{"compound": "Mg6IrZn", "space_group": "I4/mmm", "system": "Pt substituting for Ir, 11.1% Pt", "method": "r2SCAN meta-GGA", "D(E) averaged from about 0.4 eV below to about 0.4 eV above EF [states/eV per atom]": 0.292}
{"compound": "CaSb(11-20) surface", "space_group": "R3m", "system": "4.8 Å film", "method": "HISS", "E_vac − E_CBM [eV]": 3.1}
{"compound": "ordered In0.2Ga0.8P0.8Sb0.2(100) surface", "space_group": "Imm2", "system": "6.0 Å film", "method": "GGA-PBEsol", "surface formation energy [J/m2]": 0.7}
{"compound": "TiHf2GeO8", "space_group": "P2/m", "system": "neutral F_i, 24-atom cell", "method": "r2SCAN meta-GGA", "total magnetic moment per cell [Bohr magnetons]": 1, "maximum local spin moment [Bohr magnetons]": 0.344}
{"compound": "AlIrTh", "space_group": "P31m", "system": "Ni_Ir (next to 3 Al and 6 Th), 1 in 9", "method": "r2SCAN meta-GGA", "D(E) averaged from about 0.4 eV below to about 0.4 eV above EF [states/eV per atom]": 0.585}
{"compound": "ordered In0.5Al0.5P0.5Sb0.5(11-20) surface", "space_group": "P3m1", "system": "8.5 Å film", "method": "r2SCAN meta-GGA", "surface formation energy [J/m2]": 0.4}
{"compound": "Co2Pt3Ni", "space_group": "P-3m1", "method": "GGA-PBEsol", "magnetization M [Bohr magnetons per atom]": 0.9}
{"compound": "ordered Hf0.25Zr0.75N(110) surface", "space_group": "P4/mmm", "system": "6.8 Å film", "method": "PET-OMAD-S (machine-learned potential)", "surface formation energy [J/m2]": 1.4}